First-principles data

- BaAgSn intermetallic in P4/nmm, no. 129, neutral vacant barium site, simulation box of 24 atoms: DFT (PBEsol) density of electronic states g(E) within roughly 0.4 eV on either side of the Fermi level 0.672 states/eV per atom
- InGa3Se4 in Cm, sheet, 2 layers: rVV10 (remark: doubtful) ionization potential 5.70 eV
- nickel platinum fluoride (Ni2PtF8), film, in (001) orientation,, thickness t ≈ 8 Å (ordered-cell indices), H substitution at the outermost F sites: DFT (PBEsol) E_vac − E_CBM 5.22 eV
- La2ZnIn intermetallic in P4/mmm, no. 123, (110) face, film thickness 5.3 Å: HSE12 (remark: doubtful: the cells may differ in a second way, such as a distortion that only some of them made, so their differences needn't come from the stated change) electron work function 3.00 eV
- Ti2Ni in Fd-3m, Ge substituting for Ni, 1 in 8: DFT (PBEsol) energy of substitution -0.59 eV
- Ag2Sn intermetallic in P-62m, no. 189, zinc on the silver site (13-fold site), substitution level 1/18: SevenNet-l3i5 (machine-learned potential) energy of substitution 0.25 eV
- ZrCuGaSe3 in Cmcm, (110) surface, 10.8 Å film: DFT (r2SCAN) γ_surf 0.46 J m⁻²
- TiNiCuAl intermetallic in F-43m, no. 216, (110) face, film thickness 4.2 Å: DFT (PBEsol) electron work function 4.48 eV
- NbRu3 intermetallic, film, in (0001) orientation,, thickness ~9 Å, Cu replacing the outermost Ru atoms: DFT (r2SCAN) electron work function 4.51 eV
- Tl2WCl4Br2 in C2/m, neutral Tl vacancy, 36-atom cell, from the pure elements: DFT (PBEsol) defect formation enthalpy ΔH_f 0.56 eV
- RuRh2Pt in I4/mmm, (100) surface, 5.7 Å film: DFT-LDA (remark: doubtful: it includes the strain energy of another functional's geometry) γ_surf 3.17 J m⁻²
- Sn2Te5 in C2/m, (010) surface, 4.3 Å film: DFT (PBEsol) E_vac − E_CBM 4.19 eV
- Sc3Y3AsS5 in Cm, no. 8: PET-MAD-S 1.6 (machine-learned potential) Voigt–Reuss–Hill shear modulus 49.81 GPa, E_Hill 126.1 GPa, maximum zone-centre vibrational frequency of the computational cell 306.5 cm^-1, formation energy referenced to the C2/m phases of Sc6AsS5 and Y6AsS5 19.55 meV atom⁻¹, Hill-averaged Poisson ratio 0.266, polycrystalline longitudinal elastic wave velocity v_l 5.950 km s⁻¹
- ScHfAu4, (010) film, about 9 Å thick ({100} on the underlying tetragonal axes), with Hg for the outermost Au: DFT (r2SCAN) calculated band gap 0.00 eV
- magnesium yttrium carbide (Mg2Y6C) in C2/m, no. 12, (001) face, film thickness 11.4 Å: DFT (PBEsol) density of electronic states g(E) within roughly 0.2 eV on either side of the Fermi level 1.638 states/eV per atom
- calcium scandium selenide (CaScSe2) in R-3m, no. 166, (10-10) face, film thickness 5.7 Å: DFT (PBEsol) γ_surf 1.11 J m⁻²